* CaLa2S4 [I-42d]: DFT-r2SCAN (remark: without LO-TO splitting) ω_max(Γ) 291 cm-1
* Ga5As3S3 [Pmm2, no. 25]: DFT-r2SCAN (remark: without LO-TO splitting) ω_max(Γ) 411 cm-1